Calculated properties

formula & system & functional & d$_{min}$(Ti–Al), adsorbate Ti to surface Al [angstrom] \\
\hline
atomic Ti adsorbed on Al-terminated γ-TiAl(110) precovered with 15.3 Al per nm² & 1.37 nm² of surface per periodic cell & rev-vdW-DF2 & 2.74 \\